Simulation summary

CoS₆Ti₃ (P-31c) | DFT-r2SCAN | average Bader volume of Co 10.4 Å3 | average Bader volume of Ti 8.9 Å3 | average Bader volume of S 22.4 Å3
Pd₂Sn₄Sr₃ (C2/m) | DFT-r2SCAN | average Bader volume of Sr 19.5 Å3 | average Bader volume of Pd 28.9 Å3 | average Bader volume of Sn 31.9 Å3
NiPdPt₂ (P4/mmm) | DFT-r2SCAN | average Bader volume of Ni 9.6 Å3 | average Bader volume of Pd 14.2 Å3 | average Bader volume of Pt 16.4 Å3
Fe2(C2O4)(HPO4)2·2H2O (P-1) | r2SCAN+U+rVV10 | average Bader volume of Fe 7.6 Å3 | average Bader volume of H 1.6 Å3 | average Bader volume of C 4.5 Å3 | average Bader volume of P 2.8 Å3 | average Bader volume of O 15.8 Å3